We ran r2SCAN on LiSrPdF$_{6}$ [C2, No. 5] and found that its valence band effective density of states N$_{v}$ at 300 K is 1.8e+21 cm^-3, its splitting between the top valence band and the next same-spin band is 1.31 eV and its magnitude of the VBM offset between spin channels is 1.20 eV.

When Y$_{3}$Rh$_{2}$PdIn$_{3}$ [P-62m, No. 189] is calculated with r2SCAN, the elastic tensor component C$_{11}$ is 139 GPa, the elastic tensor component C$_{12}$ is 87.5 GPa, the elastic tensor component C$_{13}$ is 87.5 GPa, the elastic tensor component C$_{33}$ is 124 GPa and the elastic tensor component C$_{44}$ is 49.5 GPa.

When NaIn2CrCl6 [P21/c] is calculated with HSE06, the computed smallest valence-to-conduction band separation at the same k-point is 2.59 eV.

We ran r2SCAN on Y$_{2}$BiF$_{11}$ [Ibam, No. 72] and found that its r²SCAN bandgap excluding SOC is 1.95 eV.

When Sr$_{4}$LaO(BO$_{3}$)$_{3}$ [Cm, No. 8] is calculated with r2SCAN, the mean atoms-in-molecules (AIM) basin volume for Sr is 17.0 Å^3, the mean atoms-in-molecules (AIM) basin volume for La is 19.3 Å^3, the mean atoms-in-molecules (AIM) basin volume for B is 1.7 Å^3 and the mean atoms-in-molecules (AIM) basin volume for O is 17.0 Å^3.

When Rb$_{3}$UNp$_{2}$Se$_{6}$ [C2/m, No. 12] is calculated with r2SCAN+rVV10, the heat of formation is -1.74 eV/atom.

We ran r2SCAN on CaNiRhAs$_{2}$ [I-4m2, No. 119] and found that its As 4p orbital occupancy per atom is 3.8 and its barycentre of the filled part of the As 4p band referenced to the Fermi energy is -4.53 eV.

When ZnAl [P4/nmm, No. 129] is calculated with r2SCAN, the V$_{zz}$ at the Zn nucleus is -0.95 ×10²¹ V/m², the asymmetry parameter η of the Zn EFG tensor is 0.00, the size of the Zn NMR quadrupolar coupling C$_{Q}$ is 2.81 MHz, the highest nuclear quadrupole resonance frequency of zinc is 0.844 MHz, the V$_{zz}$ at the Al nucleus is 0.42 ×10²¹ V/m² and the asymmetry parameter η of the Al EFG tensor is 0.00.

We ran r2SCAN+rVV10 on Zr$_{2}$TeSe$_{2}$ [Immm, No. 71] and found that its V$_{zz}$ at the Zr nucleus is -2.20 ×10²¹ V/m², its asymmetry parameter η of the Zr EFG tensor is 0.65, its size of the Zr NMR quadrupolar coupling C$_{Q}$ is 9.34 MHz, its highest nuclear quadrupole resonance frequency of zirconium is 2.62 MHz, its V$_{zz}$ at the Te nucleus is -18.1 ×10²¹ V/m² and its asymmetry parameter η of the Te EFG tensor is 0.17.

We ran r2SCAN on HfNbSi$_{2}$ [Pmc2$_{1}$, No. 26] and found that its incompressibility is 177 GPa.

We ran r2SCAN on Y$_{3}$SbP$_{2}$ [P-3m1, No. 164] and found that its intraband plasma frequency is 2.43 eV, its square root of the mean-square Fermi velocity is 5.94 ×10⁵ m/s, its ρλ is 51.5 ×10⁻¹⁶ Ω m², its lowest free-carrier plasma energy is 2.02 eV, its maximum plasma frequency is 2.60 eV and its figure of merit ρλ along the optimal transport axis is 46.1 ×10⁻¹⁶ Ω m².

When Tl$_{2}$TeS$_{3}$ [Pnma, No. 62] is calculated with r2SCAN+rVV10, the energy separation ΔE to the next valence band is 0.31 eV.

We ran r2SCAN on La2MgSi3 [Fmmm] and found that its distance between nearest silicon atoms is 2.37 Å, its d$_{NN}$(Mg–Si) is 2.53 Å, its d$_{NN}$(La–Si) is 3.21 Å and its d$_{NN}$(La–Mg) is 3.32 Å.

We ran r2SCAN on Sc$_{3}$Zn$_{7}$Ga$_{4}$ [C2/m, No. 12] and found that its atomic volume is 16.2 A^3/atom.

When Ca5Pt2Ge [I4/mcm] is calculated with r2SCAN, the Ca-3d N(E$_{F}$) per eV per Ca atom is 0.39, the Pt-5d N(E$_{F}$) per eV per Pt atom is 0.11, the Ge-4s N(E$_{F}$) per eV per Ge atom is 0.031 and the Ge-4p N(E$_{F}$) per eV per Ge atom is 0.65.

We ran r2SCAN on CaScIn [P63/mmc] and found that its reflectance trough wavelength is 450 nm and its R$_{min}$ at the reflectivity dip is 36 %.

We ran r2SCAN+rVV10 shifted to the HSE06 gap on GePS [Pnna, No. 52] and found that its index of refraction along a at a wavelength of 589 nm is 2.98, its refractive index for 589 nm light polarised parallel to the b-axis is 3.09 and its real part of the refractive index for E ∥ c at 589 nm is 2.91.

When Mg$_{7}$Au$_{2}$Ga [P3m1, No. 156] is calculated with r2SCAN, the ε$_{2}$ at 0.5 eV excluding the intraband (Drude) term is 90, the ε$_{2}$ at 0.75 eV excluding the intraband (Drude) term is 55, the ε$_{2}$ at 1 eV excluding the intraband (Drude) term is 35, the ε$_{2}$ at 1.25 eV excluding the intraband (Drude) term is 19, the ε$_{2}$ at 1.5 eV excluding the intraband (Drude) term is 14 and the ε$_{2}$ at 2 eV excluding the intraband (Drude) term is 27.

We ran r2SCAN+rVV10 on C30H24Cl2N8O2 [P-1] and found that its energy separation ΔE to the next valence band is 0.00 eV.

When MoP$_{2}$O$_{7}$ [C2/c, No. 15] is calculated with r2SCAN+U, the J$_{s}$ is 0.19 T.

We ran r2SCAN+U on Rb$_{2}$WF$_{7}$ [Pmn2$_{1}$, No. 31] and found that its d$_{NN}$(W–F) is 1.94 Å and its d$_{NN}$(Rb–F) is 2.81 Å.

We ran r2SCAN on Rb$_{3}$Ir$_{2}$H$_{9}$ [P6$_{3}$/mmc, No. 194] and found that its mean atoms-in-molecules (AIM) basin volume for Rb is 29.0 Å^3, its mean atoms-in-molecules (AIM) basin volume for Ir is 21.4 Å^3 and its mean atoms-in-molecules (AIM) basin volume for H is 9.9 Å^3.

We ran r2SCAN+rVV10 on AgTcH$_{2}$F$_{8}$ [P-1, No. 2] and found that its density of states effective mass for electrons is 16 mₑ, its effective DOS N$_{c}$ (T = 300 K) is 1.6e+21 cm^-3, its energy offset of the next same-spin conduction band is 3.50 eV, its energy separation to the opposite-spin conduction band minimum is 0.86 eV, its hole mass is 4.2 mₑ and its density of states effective mass of holes is 3.6 mₑ.

We ran r2SCAN on platinum silicide (PtSi) [P6$_{3}$/mmc, No. 194] and found that its elastic tensor component C$_{11}$ is 253 GPa, its elastic tensor component C$_{12}$ is 187 GPa, its elastic tensor component C$_{13}$ is 112 GPa, its elastic tensor component C$_{33}$ is 472 GPa and its elastic tensor component C$_{44}$ is 73.5 GPa.

We ran r2SCAN shifted to the HSE06 gap on BNGS (Ba$_{3}$Ga$_{3}$NbSi$_{2}$O$_{14}$) [P321, No. 150] and found that its refractive index perpendicular to the c axis at 589 nm is 1.82 and its real part of the refractive index for E ∥ c at 589 nm is 1.86.

We ran r2SCAN+rVV10 on C$_{5}$H$_{2}$N$_{2}$O$_{6}$U [C2/c, No. 15] and found that its in-plane electron mass is 8.2 mₑ, its density of states effective mass for electrons is 13 mₑ, its effective DOS N$_{c}$ (T = 300 K) is 1.1e+21 cm^-3, its ΔE to next CB is 0.00 eV, its hole mass is 31 mₑ and its in-plane m$_{h}$* is 22 mₑ.

When Ba3Sr7Ga4 [C2/m] is calculated with r2SCAN (remark: metallic, and in good metals electrons carry most of the heat), the B/G is 2.74, the longitudinal sound velocity is 2.71 km s⁻¹, the sound velocity v$_{T}$ (shear mode) is 1.34 km s⁻¹, the average elastic wave velocity v$_{m}$ is 1.51 km s⁻¹, the Debye temperature θ$_{D}$ is 130 K and the minimum lattice thermal conductivity is 0.25 W/m·K.

When LaScMgGa [F-43m, No. 216] is calculated with r2SCAN, the reflectance trough wavelength is 420 nm and the R$_{min}$ at the reflectivity dip is 53 %.

When BaAgZnIn$_{2}$ [Imm2, No. 44] is calculated with r2SCAN, the V$_{zz}$ at the Zn nucleus is 2.57 ×10²¹ V/m², the asymmetry parameter η of the Zn EFG tensor is 0.86, the size of the Zn NMR quadrupolar coupling C$_{Q}$ is 7.59 MHz and the highest nuclear quadrupole resonance frequency of zinc is 2.05 MHz.

We ran r2SCAN on La2PdZn5 [Cmcm] and found that its bare Drude plasma energy is 2.95 eV, its minimum unscreened plasma energy over polarizations is 2.30 eV, its lowest bulk plasmon energy is 12.17 eV, its plasmonic figure of merit −ε′/ε″ at 633 nm is 0.61, its solar energy absorption of an opaque layer is 33 % and its visible transmittance T$_{vis}$ at a film thickness of 10 nm is 29 %.

When La$_{2}$Pd$_{3}$InGa$_{4}$ [P-4m2, No. 115] is calculated with r2SCAN, the CIE L* is 79, the colour parameter a* is -1, the color parameter b* is 7 and the chroma in the CIE L*a*b* colour space is 7.

We ran r2SCAN on MnNp$_{2}$N$_{3}$ [Immm, No. 71] and found that its maximum ρλ over the transport axes is 60.0 ×10⁻¹⁶ Ω m² and its degree of transport spin polarisation is 5 %.